Compound; Symmetry; Case; Functional; Remark; Result
rhombohedral Li5Tl2; R-3m; Ag incorporated on the Tl sublattice (AgTl), 1 in 8; DFT-r2SCAN; -; "unit-cell edge length a 4.647 Å; cell length c 20.24 Å; average of the 14 shortest interatomic distances from the doping site 3.039 Å; volume change per atom -1.548 %"
orthorhombic AlO6Y3; Cmc21; Co incorporated on the Al sublattice (CoAl), 1 in 4; DFT-HSE06; -; substitution energy E_sub 4.64 eV
monoclinic NbS8Sn3; P2/m; -; PET-MAD-S 1.6 (machine-learned potential); doubtful: it includes the strain energy of another functional's geometry; ΔHf -0.65 eV atom⁻¹
hexagonal Mg3Zr4; P63/m; (0001) surface plane, 5.0 Å film; HSE03; -; work function φ 3.79 eV
tetragonal Ge3LaPt; I4mm; -; DFT-r2SCAN; -; "unit-cell edge length a 4.533 Å; cell length c 9.883 Å; theoretical density 9.025 g cm⁻³; mean nearest-neighbour (NN) spacing 2.639 Å; shortest nearest-neighbor distance 2.464 Å"
trigonal As2CoO6; P-31m; (11-20) surface plane, 4.8 Å film; HISS; not the ground state; electron affinity (EA) 4.92 eV
TaSn2PtSe8; Pm; sheet, 1 layer; DFT (LDA); -; calculated energy band gap 0.00 eV
orthorhombic Ta7W5; Cmmm; -; r2SCAN+SOC; -; average DOS within approximately ±0.4 eV of the Fermi level 0.806 states/eV per atom
CdI2-type Te2Zr; -; -; r2SCAN+D3(BJ); -; average DOS within approximately ±0.4 eV of the Fermi level 0.249 states/eV per atom
tetragonal Ga2In3P5; I-4m2; (100) surface plane, 6.0 Å film; DFT-r2SCAN; -; electron affinity (EA) 4.69 eV
tetragonal In5NiPd4; P4/mmm; (110) surface plane, 9.1 Å film; r2SCAN+rVV10; -; work function φ 4.59 eV
Y2Ni2Cu3; C2/m; neutral Cu-on-Ni antisite, 28-atom cell; DFT-HSE06; -; average DOS within approximately ±0.4 eV of the Fermi level 0.423 states/eV per atom
hexagonal C4HfSiTi6; P-6m2; neutral Ti vacancy (VTi) (site 3 of 3), 48-atom cell; DFT-r2SCAN; -; "avg. 1NN radial relaxation around the defect (+ outward, − inward) 0.096 Å; maximum displacement of a host atom from its unrelaxed position 0.115 Å"
rhombohedral Fe2Sb3; R-3c; (10-11) surface plane, 10.4 Å film; DFT-r2SCAN; -; net spin moment 0.79 μB/atom
Al2Au2Zr; -; (100) thin film, about 8 Å thick, with In for the outermost Al; DFT-PBEsol; doubtful: the cells may differ in a second way, such as a distortion that only some of them made, so their differences needn't come from the stated change; average DOS within approximately ±0.2 eV of the Fermi level 0.555 states/eV per atom
trigonal CHfZr; P3m1; N incorporated on the C sublattice (NC), 1 in 9; OFR2; -; substitution energy E_sub -2.02 eV
monoclinic As2Au4Ba; C2/m; -; r2SCAN+D3(BJ)-ATM+SOC; -; calculated energy band gap 0.00 eV
triclinic Cl2Li; P-1; Mg incorporated on the Li sublattice (MgLi), 1 in 8; GW (G0W0 from r2SCAN); -; calculated HOMO-LUMO energy gap ΔEHL 3.564 eV
orthorhombic MgPtSc; Pnma; (001) surface plane, 8.3 Å film; v2-sregTM; -; average DOS within approximately ±0.2 eV of the Fermi level 0.659 states/eV per atom
monoclinic HfSe3; P21/m; Rh incorporated on the Se sublattice (RhSe) (site 1 of 3), 1 in 24; r2SCAN+D3(BJ)-ATM; doubtful: it includes the strain energy of another functional's geometry; substitution energy E_sub 1.74 eV
chalcopyrite Sb2SnZn; -; Pb incorporated on the Zn sublattice (PbZn), 1 in 10; DFT-r2SCAN; doubtful; substitution energy E_sub 1.22 eV
SrPdMnGe2; I-4m2; (100) surface, 4.3 Å film; PBEsol+DMFT; -; calculated energy band gap 0.00 eV
monoclinic CdMg3O7Zn3; Cm; -; r2SCAN+rVV10; -; "calculated maximum bandgap in the neighbourhood of the Fermi energy 1.698 eV; calculated HOMO-LUMO energy gap ΔEHL 1.698 eV"
orthorhombic Au2PRbSe4; I222; -; r2SCAN+SOC; -; hole eff. mass (directional harmonic avg.) 0.861 m₀
ilmenite-type NiO3Ti; -; Si incorporated on the Ni sublattice (SiNi), 1 in 8; DFT-r2SCAN; not the ground state; substitution energy E_sub -1.17 eV
Rb4O8I3Cl; Imm2; -; BLYP; doubtful: it includes the strain energy of another functional's geometry; formation energy referenced to the Cmcm phases of RbO2Cl and RbO2I 8.645 meV/atom
tetragonal AsBaPt2; I-42d; (110) surface plane, 7.3 Å film; MS-B86bl; doubtful: it includes the strain energy of another functional's geometry; surface energy 0.81 J m-2
monoclinic C2GeSi; Cm; -; DFT-r2SCAN; -; "average bond length from Si to its 4 closest atoms 1.896 Å; average bond length from Ge to its 4 closest atoms 1.970 Å"
2H-WS2; P63/mmc; Cd substituting for W, 1 in 8; rVV10; doubtful: the moment doesn't fit the electron count, so bands are partly filled on this k-mesh; "cell spin magnetic moment 0.810 μB; maximum local spin moment 0.092 μB"
chalcopyrite CdSiAs2; I-42d; Ge substituting for As, 1 in 16; DFT-HSE06; doubtful: it includes the strain energy of another functional's geometry; substitution energy E_sub 1.45 eV
Hf2Ta3Nb3C8; C2/m; -; DFT-PBEsol; -; average DOS within approximately ±0.4 eV of the Fermi level 0.311 states/eV per atom
tetragonal MnSe; P4/nmm; Sb incorporated on the Mn sublattice (SbMn), 1 in 16; r2SCAN+rVV10; doubtful: it includes the strain energy of another functional's geometry; substitution energy E_sub 3.52 eV